Simulation summary

Compound; System; Theory; Remark; Integrated s spin density within the atom's PAW sphere [electrons]; α minus β p-electron population in the atom's PAW sphere [electrons]; d-projected spin population within the atomic PAW sphere [electrons]
InGaZnO4 in the amorphous phase; "In atom (neighbours O at 2.01, 2.11, 2.20, 2.22 and 2.30 Å; nearest metal Ga at 3.13 Å; 4.67 Å from the defect) at an O vacancy (charge +1; the missing O was bonded to 1 In, 1 Ga and 1 Zn; nearest metals Ga at 1.9 Å, Zn at 2.3 Å, In at 2.5 Å, Zn at 3.2 Å and In at 3.4 Å)"; r²SCAN; "a learned potential made the glass; it may ionize in a larger cell; this form is never the stable one in HSE06"; 0.006; 0.003; 0.001